Computed values

Calculations on a Si₂Ge≡Si• defect at a HfO2/SiO2 dielectric on Si0.75Ge0.25(001) pseudomorphic to Si (0.4 Å into the Si0.75Ge0.25 from interface 1, the upper (001) face of Si0.75Ge0.25 against SiO2, total charge +1, reaction: Si-H + H in a bond of the channel → bare Si + H2) with HSE (remark: one path at one site in one model; this method missed its lab check) yield a transition-state energy relative to an isolated neutral dangling bond, gas-phase H2 and a hole at the valence-band maximum of Si0.75Ge0.25 of 0.64 eV and a final-state energy EFS measured from the separated neutral dangling bond, gas-phase H2 and hole at the top of the Si0.75Ge0.25 valence band of 0.06 eV.

With r²SCAN, we obtain for a Si dangling bond (backed by two Si and one Ge, a model of the Pb1 centre) near the interface of SiO2/Si0.75Ge0.25(001) strained to Si (1.0 Å into the Si0.75Ge0.25 from interface 1, total charge +1, reaction: Si-H + H on an anion → bare Si + H2) (remark: one path at one site in one model; the H2 is bound to the site; the same calculation in HSE06 missed its lab check) a transition-state energy relative to an isolated neutral dangling bond, gas-phase H2 and a hole at the valence-band maximum of Si0.75Ge0.25 of 0.70 eV and a final-state energy EFS measured from the separated neutral dangling bond, gas-phase H2 and hole at the top of the Si0.75Ge0.25 valence band of 0.60 eV.